DFT results

bond-breaking step CH$_3$CH$_2$OH* → CH$_3$CHOH* + hydrogen adatom on molybdenum (110) with a preadsorbed CH$_2$CHCHCH$_2$ density of 1.8 nm⁻², surface cell area 1.12 nm² by rev-vdW-DF2 (remark: this method missed its lab check on clean surfaces' barriers; any barrier to entering the layer is left out) → apparent activation barrier, referenced to the gas-phase reactant -0.17 eV
the reaction Si2H6* → SiH3SiH2* + H* on Ru(0001) precovered with 11.8 O per nm², 1.02 nm² cell by RPBE//rev-vdW-DF2 (remark: any barrier to entering the layer is left out) → apparent activation barrier, referenced to the gas-phase reactant 0.60 eV